{"compound": "GaBN2", "space_group": "P-6m2", "method": "PBEsol", "remark": "doubtful", "directional harmonic mean hole mass ⟨1/m_h*⟩⁻¹ [m₀]": 0.516}
{"compound": "TiSiC2", "space_group": "P6_3mc", "method": "PBE", "directional harmonic mean hole mass ⟨1/m_h*⟩⁻¹ [m₀]": 0.674}
{"compound": "AlB5N3P3", "space_group": "P-6m2", "method": "LDA", "directional harmonic mean hole mass ⟨1/m_h*⟩⁻¹ [m₀]": 0.193}
{"compound": "ordered Hf0.5Ti0.5O2", "space_group": "P-4m2", "system": "under 3 GPa", "method": "r²SCAN", "remark": "doubtful", "directional harmonic mean hole mass ⟨1/m_h*⟩⁻¹ [m₀]": 1.202}
{"compound": "Pb2ZrSnO6", "space_group": "Pmm2", "method": "PBE", "directional harmonic mean hole mass ⟨1/m_h*⟩⁻¹ [m₀]": 0.669}
{"compound": "rhombohedral Al4C3", "method": "GLLB-SC", "directional harmonic mean hole mass ⟨1/m_h*⟩⁻¹ [m₀]": 0.787}
{"compound": "ordered Ge1.5Si1.5N4", "space_group": "Imm2", "system": "under biaxial strain of -1.5% in the (001) plane", "method": "LDA", "directional harmonic mean hole mass ⟨1/m_h*⟩⁻¹ [m₀]": 0.956, "E_strain [meV atom⁻¹]": 6.751, "⟨σ_∥⟩ (tension positive) [GPa]": -8.280}
{"compound": "TiSn2S3Se3", "space_group": "P3m1", "method": "PBE+D3(BJ)", "remark": "doubtful: the gap is so narrow that the bands may be inverted", "directional harmonic mean hole mass ⟨1/m_h*⟩⁻¹ [m₀]": 0.176}